When the initial uptake of dichlorobis(cyclopentadienyl)hafnium after the inhibitor aniline (100 Pa; a layer with a one-molecule gap in each cell wherever it stays) on bare Cu(111) versus amorphous SiO2 with 4.1 OH per nm² (precursor at 10 Pa) is calculated with transition-state theory on r2SCAN+rVV10 (no better than guessing on published processes) (remark: this method missed its lab check on sticking probabilities; first steps on ideal surfaces, not a film's selectivity; one patch of a glass that a learned potential made; the limits are for a further step that takes 1 s or no time; the reference surface relaxed to a lower form; the slab has a lower form; this approach missed its lab check on selectivity; uptake on Cu(111) is rough; uptake on SiO2 may be too low), the lower limit of log10 of the uptake rate on Cu(111) over that on SiO2 (150 °C) is -36.2, the lower limit of log10 of the uptake rate on Cu(111) over that on SiO2 (250 °C) is -29.6, the lower limit of log10 of the uptake rate on Cu(111) over that on SiO2 (350 °C) is -1.7, the upper limit of log10 of the uptake rate on Cu(111) over that on SiO2 (150 °C) is -24.8, the upper limit of log10 of the uptake rate on Cu(111) over that on SiO2 (250 °C) is -19.7 and the upper limit of log10 of the uptake rate on Cu(111) over that on SiO2 (350 °C) is 3.4.